[LDA] Mg5 Ni1 [P-62m], neutral V_{Mg} center (next to 10 Mg and 2 Ni), 36-atom supercell, Ni-rich conditions (remark: doubtful: it includes the strain energy of another functional's geometry): defect formation energy = 0.62 eV
[SevenNet-0 (machine-learned potential)] Pd1 Sr3 [Cmcm], neutral V_{Pd} center, 24-atom supercell, Pd-rich conditions: defect formation energy = 1.46 eV
[GGA-PBEsol] LiCaN [P42/mmc], neutral H interstitial, 24-atom cell, from the pure elements: defect formation energy = 0.39 eV
[GGA-PBEsol] S2 Sn1 Sr1 [Pmn2₁], neutral V_{Sn} center, pure-element reservoirs, 32-atom supercell: defect formation energy = 1.12 eV